When monoclinic Au8In2Sb (C2/m) is calculated with r2SCAN, the average interband contribution to Im(ε) in the 800–2500 nm range is 59. When orthorhombic BaNi2N4 (Cmmm) is calculated with r2SCAN, the average interband contribution to Im(ε) in the 800–2500 nm range is 6.9. We ran r2SCAN on tetragonal LaPtGa2Al4 (P4/mmm) and found that its average interband contribution to Im(ε) in the 800–2500 nm range is 32. We ran r2SCAN on tetragonal PaPd6Cu (P4/mmm) and found that its average interband contribution to Im(ε) in the 800–2500 nm range is 29. We ran r2SCAN on V4SiC2As (P-6m2) and found that its average interband contribution to Im(ε) in the 800–2500 nm range is 37. When Pd7ZnSb2 (I4/mmm) is calculated with r2SCAN, the average interband contribution to Im(ε) in the 800–2500 nm range is 29. We ran r2SCAN on tetragonal YZn3Al (I4mm) and found that its average interband contribution to Im(ε) in the 800–2500 nm range is 23. We ran r2SCAN on tetragonal PaCo2Ir (P4/mmm) and found that its average interband contribution to Im(ε) in the 800–2500 nm range is 17. We ran r2SCAN on orthorhombic CaMgGa2 (Pnma) and found that its average interband contribution to Im(ε) in the 800–2500 nm range is 32. We ran r2SCAN on tetragonal BaAg8As4 (I4/m) and found that its average interband contribution to Im(ε) in the 800–2500 nm range is 15. We ran r2SCAN on tetragonal EuCo2P2 (I4/mmm) and found that its average interband contribution to Im(ε) in the 800–2500 nm range is 29. When tetragonal TiW3 (P4/mmm) is calculated with r2SCAN, the average interband contribution to Im(ε) in the 800–2500 nm range is 29. When Ta5W4Mo (P4/mmm) is calculated with r2SCAN, the average interband contribution to Im(ε) in the 800–2500 nm range is 22. When tetragonal HoIrSi3 (I4mm) is calculated with r2SCAN, the average interband contribution to Im(ε) in the 800–2500 nm range is 27. We ran r2SCAN on orthorhombic YSc2Cu4Ge2Si2 (Immm) and found that its average interband contribution to Im(ε) in the 800–2500 nm range is 19. When trigonal Y2RuZn6 (P-3m1) is calculated with r2SCAN, the average interband contribution to Im(ε) in the 800–2500 nm range is 37. We ran r2SCAN on monoclinic LaRuP2 (P2_1/m) and found that its average interband contribution to Im(ε) in the 800–2500 nm range is 19. We ran r2SCAN on Sc4NiCu2Al (R-3m) and found that its average interband contribution to Im(ε) in the 800–2500 nm range is 25. When ZrFePd6 (P4/mmm) is calculated with r2SCAN, the average interband contribution to Im(ε) in the 800–2500 nm range is 30. When CaY2Au4Al (R-3m) is calculated with r2SCAN, the average interband contribution to Im(ε) in the 800–2500 nm range is 48. When monoclinic Ti8IrSi2 (C2/m) is calculated with r2SCAN, the average interband contribution to Im(ε) in the 800–2500 nm range is 45. We ran r2SCAN on monoclinic La2Os2Ge2C (C2/m) and found that its average interband contribution to Im(ε) in the 800–2500 nm range is 23. We ran r²SCAN+rVV10 on SrZrTe4 (Cmcm) and found that its average interband contribution to Im(ε) in the 800–2500 nm range is 11. When tetragonal V2MoGe (P4_2/mmc) is calculated with r2SCAN, the average interband contribution to Im(ε) in the 800–2500 nm range is 55.